Computed values

Compound, Symmetry, Case, Method, "Nearest-neighbour distance dNN of Co (neighbour: N), charge -2 [angstrom]", "Δr(Co) from the lattice site, q = -2 [angstrom]", "Nearest-neighbour distance dNN of Co (neighbour: N), charge -3 [angstrom]", "Δr(Co) from the lattice site, q = -3 [angstrom]"
orthorhombic Si2CN4, No. 41, Co substitutional on C, HSE06, 1.70, 0.61, 1.73, 1.19